DFT results

amorphous InGaZnO4, O atom (bonded to 2 Ga and 1 Zn; 3.94 Å from the defect) at an O vacancy holding two H (charge +2; as one H on metal and a hydroxyl; the missing O was bonded to 3 In and 1 Zn; nearest metals In at 1.8 Å, Zn at 2.0 Å, In at 2.4 Å, In at 2.6 Å and Ga at 3.5 Å) by HSE06 on r2SCAN geometries (remark: such values missed their lab check; a learned potential made the glass; includes a lasting rearrangement of the glass) -> C_Q(¹⁷O) 6.00 MHz